crystal  space group  case  functional  remark  result
WMoTe2Se2  P-6m2  at 300 K  r2SCAN+rVV10  -  lattice thermal conductivity along the a axis 33 W/m-K; phonon thermal conductivity along b 33 W/m-K; κ<sub>ph</sub> ∥ c 1.7 W/m-K
triclinic CaSi<sub>2</sub>O<sub>5</sub>  -  at T = 600 K  r2SCAN meta-GGA  -  lattice thermal conductivity along the a axis 2.9 W/m-K; phonon thermal conductivity along b 4.9 W/m-K; κ<sub>ph</sub> ∥ c 3.9 W/m-K
CaAg<sub>2</sub>P<sub>4</sub>O<sub>12</sub>  P4/nbm, No. 125  at T = 300 K  r2SCAN meta-GGA  -  lattice thermal conductivity along the a axis 1.7 W/m-K; phonon thermal conductivity along b 1.7 W/m-K; κ<sub>ph</sub> ∥ c 1.7 W/m-K
ZnIn2VO6  P1  at 600 K  r2SCAN+U  -  lattice thermal conductivity along the a axis 3.0 W/m-K; phonon thermal conductivity along b 3.0 W/m-K; κ<sub>ph</sub> ∥ c 2.9 W/m-K
orthorhombic perovskite CaZrS<sub>3</sub>  -  at T = 300 K  r2SCAN meta-GGA  -  lattice thermal conductivity 2.1 W/m-K; lattice thermal conductivity κ<sub>l</sub> in the absence of isotopic disorder 2.1 W/m-K; phonon thermal conductivity κ<sub>ph</sub> in grains of size 100 nm 1.7 W/m-K; lattice thermal diffusivity 1.2 mm²/s; heat capacity at constant volume (C<sub>v</sub>) 1.71 MJ/(m³ K); anharmonic phonon linewidth as a percentage of phonon frequency (weighted by heat capacity) 3.2
Sr3Mn2O7  I4/mmm  at 300 K  r2SCAN+U  -  lattice thermal conductivity 8.4 W/m-K; lattice thermal conductivity κ<sub>l</sub> in the absence of isotopic disorder 8.4 W/m-K; phonon thermal conductivity κ<sub>ph</sub> in grains of size 100 nm 5.7 W/m-K; lattice thermal diffusivity 3.0 mm²/s; heat capacity at constant volume (C<sub>v</sub>) 2.76 MJ/(m³ K); anharmonic phonon linewidth as a percentage of phonon frequency (weighted by heat capacity) 2.1
Cu<sub>2</sub>MgSiSeS<sub>3</sub>  Cm, No. 8  at T = 300 K  r2SCAN meta-GGA  -  lattice thermal conductivity 5.3 W/m-K; lattice thermal conductivity κ<sub>l</sub> in the absence of isotopic disorder 5.4 W/m-K; phonon thermal conductivity κ<sub>ph</sub> in grains of size 100 nm 2.5 W/m-K; lattice thermal diffusivity 2.8 mm²/s; heat capacity at constant volume (C<sub>v</sub>) 1.89 MJ/(m³ K); anharmonic phonon linewidth as a percentage of phonon frequency (weighted by heat capacity) 2.7
Ca<sub>2</sub>Si<sub>9</sub>B<sub>36</sub>C  Cm, No. 8  at T = 600 K  r2SCAN meta-GGA  metallic, and in good metals electrons carry most of the heat; the lattice part leaves out scattering by electrons, so may be too high  lattice thermal conductivity 13 W/m-K; lattice thermal conductivity κ<sub>l</sub> in the absence of isotopic disorder 13 W/m-K; phonon thermal conductivity κ<sub>ph</sub> in grains of size 100 nm 6.5 W/m-K; lattice thermal diffusivity 3.8 mm²/s; heat capacity at constant volume (C<sub>v</sub>) 3.39 MJ/(m³ K); anharmonic phonon linewidth as a percentage of phonon frequency (weighted by heat capacity) 0.84
spinel Y<sub>2</sub>MgSe<sub>4</sub>  -  at T = 300 K  r2SCAN+rVV10  -  lattice thermal conductivity 6.0 W/m-K; lattice thermal conductivity κ<sub>l</sub> in the absence of isotopic disorder 6.1 W/m-K; phonon thermal conductivity κ<sub>ph</sub> in grains of size 100 nm 3.0 W/m-K; lattice thermal diffusivity 4.2 mm²/s; heat capacity at constant volume (C<sub>v</sub>) 1.42 MJ/(m³ K); anharmonic phonon linewidth as a percentage of phonon frequency (weighted by heat capacity) 1.1
G-La<sub>2</sub>Si<sub>2</sub>O<sub>7</sub>  -  at T = 600 K  r2SCAN meta-GGA  -  lattice thermal conductivity 1.1 W/m-K; lattice thermal conductivity κ<sub>l</sub> in the absence of isotopic disorder 1.1 W/m-K; phonon thermal conductivity κ<sub>ph</sub> in grains of size 100 nm 1.0 W/m-K; lattice thermal diffusivity 0.43 mm²/s; heat capacity at constant volume (C<sub>v</sub>) 2.57 MJ/(m³ K); anharmonic phonon linewidth as a percentage of phonon frequency (weighted by heat capacity) 6.3
ScSeS  C2/m  at 600 K  r2SCAN meta-GGA  -  lattice thermal conductivity along the a axis 1.1 W/m-K; phonon thermal conductivity along b 3.9 W/m-K; κ<sub>ph</sub> ∥ c 4.5 W/m-K
AgIn5Te8  P-42m  at 600 K  r2SCAN+rVV10  -  lattice thermal conductivity 0.85 W/m-K; lattice thermal conductivity κ<sub>l</sub> in the absence of isotopic disorder 0.85 W/m-K; phonon thermal conductivity κ<sub>ph</sub> in grains of size 100 nm 0.67 W/m-K; lattice thermal diffusivity 0.72 mm²/s; heat capacity at constant volume (C<sub>v</sub>) 1.18 MJ/(m³ K); anharmonic phonon linewidth as a percentage of phonon frequency (weighted by heat capacity) 4.4